Crystal; Space group; Functional; V/N [Å³/atom]
CaPtSiGe2; I4mm; AM05; 18.9